Ge at the Σ7 (21-30)[0001] symmetric tilt grain boundary in hcp Ru, substituting for Ru 2.3 Å from the boundary plane, one solute atom per 0.61 nm² by r²SCAN (remark: this method missed its lab check) => E<sub>seg</sub> vs. substitutional solute in bulk Ru (E<sub>seg</sub> < 0: segregation favored) -0.55 eV